DFT results

When tetragonal (P42/nmc) HfO2 with Si on 12.5% of the cation sites, with the dopants filling adjacent cation planes in turn, normal to the polar phase's c axis (stress-free, Hf28Si4O64 cell) is calculated with r2SCAN+rVV10 (remark: this method missed its lab check; the tetragonal cell is distorted, and is tetragonal only on average), the energy relative to the antipolar Pbca phase is -135.3 meV per formula unit.